{"formula": "La2CoNiCu2Si4", "sg": "P4mm", "case": "+3% (110) biaxial strain", "xc": "r2SCAN", "strain energy per atom [meV/atom]": 17.07, "average of the two in-plane principal stresses (tension taken as positive) [GPa]": 5.369}
{"formula": "SnHg3Se4", "sg": "I-42m", "case": "uniaxial strain ∥ [100]: +1%", "xc": "PBEsol", "strain energy per atom [meV/atom]": 0.115, "tension-positive uniaxial stress [GPa]": 0.129}
{"formula": "Ta3NbRu3Co", "sg": "Amm2", "case": "strained +1.5% in shear between [100] and [001]", "xc": "r2SCAN", "strain energy per atom [meV/atom]": 0.592, "shear stress [GPa]": 0.808}
{"formula": "Ba9Ge4O", "sg": "I4/m", "case": "+1.5% uniaxial strain along [001], other dimensions held", "xc": "PBEsol", "strain energy per atom [meV/atom]": 1.308, "tension-positive uniaxial stress [GPa]": 0.825}
{"formula": "C4F6", "sg": "R-3m", "case": "ε_biax = +3% in the (0001) plane, all other strains zero", "xc": "SevenNet-l3i5+D3(BJ) (machine-learned potential)", "strain energy per atom [meV/atom]": 1.738, "average of the two in-plane principal stresses (tension taken as positive) [GPa]": 0.646}
{"formula": "CsCuAs", "sg": "C2/m", "case": "-1% biaxial strain in the (100) plane", "xc": "r2SCAN", "remark": "doubtful: the k-mesh, or the interpolation on it, may be too coarse", "strain energy per atom [meV/atom]": 1.419, "average of the two in-plane principal stresses (tension taken as positive) [GPa]": -0.617}
{"formula": "MgCdZn2O4", "sg": "R3m", "case": "uniaxial strain ∥ [0001]: -2%", "xc": "MACE-MPA-0 (machine-learned potential)", "strain energy per atom [meV/atom]": 2.642, "tension-positive uniaxial stress [GPa]": -3.116}
{"formula": "In4N3P", "sg": "Cm", "case": "+0.8% (001) biaxial strain", "xc": "GFN1-xTB (tight binding)", "strain energy per atom [meV/atom]": 0.849, "average of the two in-plane principal stresses (tension taken as positive) [GPa]": 0.868}
{"formula": "hexagonal LiO", "case": "ε_biax = -4.5% in the (10-10) plane, all other strains zero", "xc": "PET-MAD-S 1.6 (machine-learned potential)", "strain energy per atom [meV/atom]": 23.23, "average of the two in-plane principal stresses (tension taken as positive) [GPa]": -11.73}
{"formula": "Hf5C4O", "sg": "R-3m", "case": "uniaxial strain ∥ [11-20]: -3%", "xc": "PET-MAD-S 1.6 (machine-learned potential)", "strain energy per atom [meV/atom]": 13.07, "tension-positive uniaxial stress [GPa]": -11.30}
{"formula": "CoSn4", "sg": "P4/nbm", "case": "-0.5% (001) biaxial strain", "xc": "HSE06", "strain energy per atom [meV/atom]": 0.687, "average of the two in-plane principal stresses (tension taken as positive) [GPa]": -1.093}
{"formula": "TiCuB", "sg": "P-3m1", "case": "-3% (0001) biaxial strain", "xc": "r2SCAN", "strain energy per atom [meV/atom]": 21.50, "average of the two in-plane principal stresses (tension taken as positive) [GPa]": -9.800}
{"formula": "ordered Mg0.5Zn0.5Te", "sg": "Pmn2_1", "case": "uniaxial strain ∥ [100]: +1%", "xc": "PBEsol", "strain energy per atom [meV/atom]": 0.359, "tension-positive uniaxial stress [GPa]": 0.471}
{"formula": "Sn2Ge2Si3", "sg": "R3m", "case": "+1.6% (0001) biaxial strain", "xc": "PBEsol", "strain energy per atom [meV/atom]": 5.122, "average of the two in-plane principal stresses (tension taken as positive) [GPa]": 2.174}
{"formula": "ordered In0.4Ga0.6P", "sg": "Cm", "case": "+2.4% strain along [010], no Poisson relaxation", "xc": "SevenNet-0+D3(BJ) (machine-learned potential)", "strain energy per atom [meV/atom]": 4.334, "tension-positive uniaxial stress [GPa]": 2.591}
{"formula": "CaOF", "sg": "C2/m", "case": "+1.2% (001) biaxial strain", "xc": "r2SCAN+rVV10", "strain energy per atom [meV/atom]": 1.727, "average of the two in-plane principal stresses (tension taken as positive) [GPa]": 1.761}
{"formula": "TiBr2I2", "sg": "Cmmm", "case": "strained +5.4% in shear between [001] and [100]", "xc": "rev-vdW-DF2", "strain energy per atom [meV/atom]": 1.914, "shear stress [GPa]": 0.352}
{"formula": "TiNBr", "sg": "R-3m", "case": "+1.5% (0001) biaxial strain", "xc": "PET-OMat-S+D3(BJ) (machine-learned potential)", "strain energy per atom [meV/atom]": 4.455, "average of the two in-plane principal stresses (tension taken as positive) [GPa]": 2.884}
{"formula": "TiAu4", "sg": "I4/m", "case": "+1% biaxial strain in the (001) plane", "xc": "EAM (force field)", "strain energy per atom [meV/atom]": 0.655, "average of the two in-plane principal stresses (tension taken as positive) [GPa]": 0.564}
{"formula": "SrMg2Ag4", "sg": "I4/mmm", "case": "+3% strain along [110], no Poisson relaxation", "xc": "r2SCAN", "strain energy per atom [meV/atom]": 5.579, "tension-positive uniaxial stress [GPa]": 2.740}
{"formula": "PdPbI6", "sg": "R-3m", "case": "+1.5% biaxial strain in the (0001) plane", "xc": "LAK", "strain energy per atom [meV/atom]": 0.777, "average of the two in-plane principal stresses (tension taken as positive) [GPa]": 0.208}
{"formula": "SrTa2O6", "sg": "P-31m", "case": "+1.2% (10-10) biaxial strain", "xc": "MACE-MPA-0+D3(BJ) (machine-learned potential)", "strain energy per atom [meV/atom]": 2.181, "average of the two in-plane principal stresses (tension taken as positive) [GPa]": 1.967}
{"formula": "C10H10O2S2", "sg": "C2/c", "case": "ε_biax = +1.5% in the (010) plane, all other strains zero", "xc": "r2SCAN+rVV10", "strain energy per atom [meV/atom]": 0.567, "average of the two in-plane principal stresses (tension taken as positive) [GPa]": 0.531}
{"formula": "LiAgAl2Sn2Se8", "sg": "Imm2", "case": "uniaxial strain ∥ [001]: +0.5%", "xc": "PET-OMat-S (machine-learned potential)", "strain energy per atom [meV/atom]": 0.056, "tension-positive uniaxial stress [GPa]": 0.147}